According to binary-encounter-Bethe (BEB) theory on G0W0 levels//ωB97X-D3(BJ), gaseous Pt(C2H4)(CO)2 (name: dicarbonyl(ethylene)platinum) (remark: not checked against measurements) has a total ionization cross section at an incident electron energy of 10 eV of 0.249 Å², a total ionization cross section at an incident electron energy of 12 eV of 1.36 Å², a total ionization cross section at an incident electron energy of 15 eV of 3.24 Å², a total ionization cross section at an incident electron energy of 20 eV of 6.89 Å², a total ionization cross section at an incident electron energy of 30 eV of 12.6 Å² and a total ionization cross section at an incident electron energy of 50 eV of 17.3 Å².
At the binary-encounter-Bethe (BEB) theory on G0W0 levels//ωB97X-D3(BJ) level, gaseous S3 (name: trisulfur) (remark: not checked against measurements) shows a total ionization cross section at an incident electron energy of 10 eV of 0.0466 Å², a total ionization cross section at an incident electron energy of 12 eV of 1.09 Å², a total ionization cross section at an incident electron energy of 15 eV of 2.75 Å², a total ionization cross section at an incident electron energy of 20 eV of 5.55 Å², a total ionization cross section at an incident electron energy of 30 eV of 9.01 Å² and a total ionization cross section at an incident electron energy of 50 eV of 11.2 Å².
According to binary-encounter-Bethe (BEB) theory on Hartree-Fock orbitals with an ωB97M-V threshold, gaseous MoClBr4 (name: tetrabromochloromolybdenum) (remark: not checked against measurements; its ionization threshold is unsure) has a total ionization cross section at an incident electron energy of 10 eV of 0.0549 Å².
According to binary-encounter-Bethe (BEB) theory on G0W0 levels//ωB97X-D3(BJ), gaseous SeBr2 (name: selenium dibromide) (remark: not checked against measurements) has a total ionization cross section at an incident electron energy of 10 eV of 0.216 Å², a total ionization cross section at an incident electron energy of 12 eV of 0.987 Å², a total ionization cross section at an incident electron energy of 15 eV of 3.19 Å², a total ionization cross section at an incident electron energy of 20 eV of 6.54 Å², a total ionization cross section at an incident electron energy of 30 eV of 10.4 Å² and a total ionization cross section at an incident electron energy of 50 eV of 12.9 Å².
At the binary-encounter-Bethe (BEB) theory on G0W0 levels//ωB97X-D3(BJ) level, gaseous SiCl3(dmp) (name: trichloro(3-dimethylaminopropyl)silane) (remark: not checked against measurements) shows a total ionization cross section at an incident electron energy of 10 eV of 0.151 Å², a total ionization cross section at an incident electron energy of 12 eV of 0.694 Å², a total ionization cross section at an incident electron energy of 15 eV of 3.86 Å², a total ionization cross section at an incident electron energy of 20 eV of 10.9 Å², a total ionization cross section at an incident electron energy of 30 eV of 20.8 Å² and a total ionization cross section at an incident electron energy of 50 eV of 28.6 Å².
At the binary-encounter-Bethe (BEB) theory on G0W0 levels//ωB97X-D3(BJ) level, gaseous SiHBrI (name: bromoiodosilyl radical) (remark: not checked against measurements) shows a total ionization cross section at an incident electron energy of 10 eV of 0.181 Å², a total ionization cross section at an incident electron energy of 12 eV of 1.22 Å², a total ionization cross section at an incident electron energy of 15 eV of 3.75 Å², a total ionization cross section at an incident electron energy of 20 eV of 7.32 Å², a total ionization cross section at an incident electron energy of 30 eV of 11.4 Å² and a total ionization cross section at an incident electron energy of 50 eV of 13.7 Å².
At the binary-encounter-Bethe (BEB) theory on G0W0 levels//ωB97X-D3(BJ) level, gaseous GaMe2(NHMe) (name: dimethyl(methylamido)gallium) (remark: not checked against measurements) shows a total ionization cross section at an incident electron energy of 10 eV of 0.208 Å², a total ionization cross section at an incident electron energy of 12 eV of 0.860 Å², a total ionization cross section at an incident electron energy of 15 eV of 2.35 Å², a total ionization cross section at an incident electron energy of 20 eV of 5.89 Å², a total ionization cross section at an incident electron energy of 30 eV of 10.8 Å² and a total ionization cross section at an incident electron energy of 50 eV of 14.7 Å².